{"formula": "amorphous SiO2 surface with OH at an areal density of 4.1 nm⁻²", "case": "C atom (in C7H9O2Si; bonded to H and 2 C; one of 5 alike) of the adsorbed product of the step O-SiPh(OMe)2* + H2O → O-SiPh(OH)(OMe)* + MeOH (earlier: SiPh(OMe)3 binds at O-H and loses OMe as MeOH), coverage 0.69 per nm²", "xc": "r²SCAN ΔSCF on r²SCAN+rVV10 geometries", "remark": "its lab check passed, but had no case like this; one small patch, and a learned potential made the glass; the surface is metastable, as it has a lower form; the product may have lower forms", "C 1s BE (vs. E_vac of the adsorbate-free surface, one-point calibration to experiment) [eV]": 289.79}